Computed values

Compound & Theory & d_reactant(Sb-Si), leaving ligand [Å] & Summed Wiberg-Mayer bond order to the departing ligand & Relaxed stretching force constant of the bond being broken [N/m] & Atoms-in-molecules (AIM) charge on the leaving ligand in the reactant [e] & De (frozen fragment geometries) [kJ mol⁻¹] \\
\hline
gas-phase reaction Sb(SiH3)3 → Sb(SiH3)2 + SiH3 & PBE0-D3(BJ) & 2.566 & 1.00 & 138 & 0.07 & 260 \\
the gas-phase reaction Sb(SiMe3)Cl2 → SbCl2 + SiMe3 & PBE0-D3(BJ) & 2.612 & 0.88 & 125 & 0.28 & 251 \\